Calculated properties

Q: What does r2SCANh give for TlNbO3 in No. 99?
A: The net moment is 0.00 μB per atom.

Q: What does DFT (PBE) give for BaHf(BO3)2 in No. 148?
A: The net moment is 0.00 μB per atom.